revTPSS predicts that Ta2Se (P4/nmm) has a density of states N(E) averaged over approximately E$_{F}$ ± 0.2 eV of 0.664 states/eV per atom.
MS0 gives cubic LiTaOsSn (F$\bar{4}$3m, No. 216) a hole eff. mass (directional harmonic avg.) of 0.475 m_e.
WC gives SnGeO4 (I-4m2) (-2.4% biaxial strain in the (001) plane) a computed minimum direct energy gap of 1.975 eV.
rVV10 predicts that O1-NiO2 (P-3m1) (+2.4% shear strain between [1-100] and [0001]) (remark: doubtful: it relaxed to a cell whose proportions differ from the given one's by over 8%; without LO-TO splitting) has a highest optical phonon frequency at Γ of 617 cm⁻¹.
SevenNet-l3i5 (machine-learned potential) gives CaRhNiGa2 (I-4m2) a bulk elastic modulus of 86 GPa.
MGGAC gives orthorhombic LiAgS (Cmme, No. 67) a hole eff. mass (directional harmonic avg.) of 0.543 m_e.
r²SCAN+D3(BJ) gives epsilon-InSe (P-6m2) (+1.2% biaxial strain in the (0001) plane) an energy difference ΔE with respect to the unstrained lattice of 2.148 meV/atom and a mean in-plane stress (negative in compression) of 0.973 GPa.
DFT (r2SCAN) gives rhombohedral NaBiHf$_{2}$O$_{6}$ (R3, No. 146) (+2% uniaxial strain along [11-20]) a lowest zone-center optical phonon frequency (negative if imaginary) of 91.94 cm⁻¹, a relative permittivity ε$_{r}$ (electronic contribution, averaged over directions) of 4.605 and a long-wavelength index of refraction (isotropic average) of 2.146.